First-principles data

Mg₅HfPd₄ (P4/mmm); DFT-r2SCAN; mean Bader charge (Mg) 1.55 e; mean Bader charge (Hf) -1.04 e; mean Bader charge (Pd) -1.68 e
C₁₇H₁₅NO₅ (P1̄); r2SCAN+rVV10; mean Bader charge (C) 0.19 e; mean Bader charge (H) 0.07 e; mean Bader charge (O) -0.91 e; mean Bader charge (N) 0.31 e